Task: estimate the SevenNet-l3i5 (machine-learned potential) result for Y8Fe intermetallic (space group P-62m, No. 189).
Answer: elastic stiffness c44 13.30 GPa, ν (Hill average) 0.394, isotropic aggregate V_P 3.501 km/s, v_t (polycrystal) 1.462 km/s and Θ_D (elastic) 159.0 K

Q: What does SevenNet-l3i5 (machine-learned potential) give for Mg3 Se2 Te1 (space group Immm, No. 71)?
A: The volume per atom is 22.8 Å³ per atom.